Task: estimate the DD-RSH-CAM result for orthorhombic K₂(NO₃)(N₃) (Pmc2₁).
Answer: theoretical energy gap 5.9 eV

Q: What does r2SCAN+rVV10 give for triclinic SbAsO₄ (P1̄)?
A: The E_form is -1.4 eV/atom.

Task: estimate the r2SCANh result for orthorhombic La₃SiN₄F (Pnma) (remark: without LO-TO splitting).
Answer: highest optical phonon frequency at Γ 867 cm⁻¹

Task: estimate the r²SCAN result for monoclinic PtGa₂O₅ (C2/m).
Answer: bulk modulus B0 113 GPa